Computed values

Q: What does GGA-PBEsol give for Mg4SnSiO8 (No. 216) (under biaxial strain of -2.4% in the (001) plane, other dimensions fixed)?
A: The average nearest-neighbour interatomic distance is 1.850 Å, the minimum distance from Si to its nearest neighbors is 1.683 Å and the largest Si–ligand distance in the first coordination shell is 1.683 Å.

Task: estimate the r2SCAN meta-GGA result for WPtSe4 (P2/m).
Answer: N(E) within ~0.2 eV of EF 0.481 states/eV per atom